crystal, space group, case, theory, remark, result
monoclinic KLiCdO2, C2/m, -, mBJ, doubtful, hole mass (harmonic mean over directions) 2.518 m_e
hexagonal MgCuP, P63mc, -, AM05, -, hole mass (harmonic mean over directions) 0.219 m_e
tetragonal MgLi2SiS4, I-42m, -, HSE06, -, hole mass (harmonic mean over directions) 1.362 m_e
MgB2S4, I4/m, -, PBEsol, -, hole mass (harmonic mean over directions) 0.624 m_e; shear modulus (Hill average) 26.79 GPa; Young's modulus (Hill average) 65.82 GPa; elastic constant C11 67.45 GPa; elastic constant C12 20.25 GPa
orthorhombic Pb4SeTe2S, Cmmm, -, TASK, doubtful, hole mass (harmonic mean over directions) 0.128 m_e
orthorhombic LaHCl2, Cmcm, -, r2SCAN+D3(BJ), doubtful, hole mass (harmonic mean over directions) 2.170 m_e
monoclinic KRb5Br6, Cm, -, r2SCAN+D4, doubtful, hole mass (harmonic mean over directions) 1.600 m_e
tetragonal PdTl2Br2Cl4, I4/mmm, -, PBEsol, -, hole mass (harmonic mean over directions) 0.964 m_e
hexagonal KPb2C2O6F, P63/mmc, "isolated sheet, 2 layers", TASK, -, hole mass (harmonic mean over directions) 2.125 m_e
rhombohedral SnZrO3, R-3, "isolated sheet, 1 layer", r2SCAN, -, hole mass (harmonic mean over directions) 1.610 m_e
monoclinic ZnN6, C2, -, r2SCAN, -, hole mass (harmonic mean over directions) 1.710 m_e
Cs4Ac3YTe8, C2/m, -, r2SCAN, -, hole mass (harmonic mean over directions) 0.655 m_e; energy of mixing from CsAcTe2 and CsYTe2 in the P63/mmc structure 12.24 meV/atom
Sr5SnSe6, C2/m, -, r2SCAN, doubtful, hole mass (harmonic mean over directions) 2.014 m_e
monoclinic Pb6S2TeSe3, C2, -, r2SCAN, doubtful, hole mass (harmonic mean over directions) 0.141 m_e
orthorhombic Ga2TeSe, Pnma, -, r2SCAN+D3(BJ), -, hole mass (harmonic mean over directions) 0.303 m_e
SrCa4O5, C2/m, -, r2SCAN, -, hole mass (harmonic mean over directions) 0.889 m_e
Mg2CdHgTe2Se2, P1, -, WC, -, hole mass (harmonic mean over directions) 0.256 m_e; energy of mixing from Mg2CdHgTe4 and Mg2CdHgSe4 in the I-4 structure 5.553 meV/atom
tetragonal PbCl2F, I4/mmm, -, LDA, doubtful, hole mass (harmonic mean over directions) 1.856 m_e
monoclinic In2Al3Ga3P6Sb2, Cm, -, r2SCAN, doubtful: the gap is so narrow that the bands may be inverted, hole mass (harmonic mean over directions) 0.245 m_e
orthorhombic AgHS, Aem2, "isolated sheet, 1 layer", rev-vdW-DF2, -, hole mass (harmonic mean over directions) 0.441 m_e
monoclinic K2SrCd2O4, C2/m, -, OFR2, doubtful, hole mass (harmonic mean over directions) 1.689 m_e
rhombohedral La3Au3AsP2H3, R3, -, r2SCAN, -, hole mass (harmonic mean over directions) 0.250 m_e; shear modulus (Hill average) 48.28 GPa; Young's modulus (Hill average) 122.2 GPa; energy of mixing from LaAuAsH and LaAuPH in the P3m1 structure -2.839 meV/atom; Poisson's ratio (Hill average) 0.266; longitudinal speed of sound in a polycrystal 4.155 km/s
monoclinic LaYTaNbO8, C2, -, HSE06, -, hole mass (harmonic mean over directions) 1.680 m_e; energy of mixing from La2TaNbO8 and Y2TaNbO8 in the C2 structure 13.70 meV/atom
rhombohedral CsRb3Au4, R-3m, -, r2SCAN, -, hole mass (harmonic mean over directions) 0.192 m_e